Compound; System; Theory; Result
tetradymite-type Bi2Se2Te; sheet, 3-layer stack; PBE0@PBE; electron affinity 4.4 eV
SiGe3H; sheet; HSE; ionization potential 4.7 eV